Compound	Symmetry	Case	Theory	Remark	Result
monoclinic Ni2Ge3O8	C2/m	(001) facet, outermost layer a half-occupied layer of Ge, subsurface O, from the bulk band edges	HSE	-	E_vac − E_VBM 7.58 eV
tetragonal AgCuZnSiTe4	I-4	(110) facet, outermost layer a half-occupied layer of AgCuTe2, subsurface Te	r2SCAN+rVV10	-	surface formation energy 0.54 J/m²
monoclinic Sr3Ga3Al	C2/m	(001) facet, outermost layer SrGa, subsurface SrGa and Sr	r²SCAN	-	surface formation energy 0.77 J/m²
zincblende zinc oxide	-	oxygen interstitial, in the growth that favours it most	r2SCAN with HSE06 band edges	-	ΔEf(q = 0) with the Fermi energy at the VBM 3.25 eV; ΔEf(q = -1) with the Fermi energy at the VBM 5.81 eV; ΔEf(q = -2) with the Fermi energy at the VBM 8.58 eV
α-beryllium oxide	-	hydrogen at an interstitial site	HSE	shallow levels aren't counted	highest stable charge state 1 e; lowest stable net charge -1 e
monoclinic Ti(SeO3)2	P2_1/c	fluorine substitutional on oxygen, site 4e at 0.1 0.05 0.75	r2SCAN with HSE06 band edges	-	number of singly occupied orbitals in the +1 charge state 0.00; number of singly occupied orbitals in the 0 charge state 1; number of singly occupied orbitals in the -1 charge state 0.00
CuInTiS4	Imma	(001) surface, ending in Cu over Ti2S4	r²SCAN	-	workfunction 4.79 eV
cubic CrGe (chromium monogermanide)	P2_13	(100) facet, outermost layer Cr, subsurface Ge	r²SCAN	-	workfunction 4.32 eV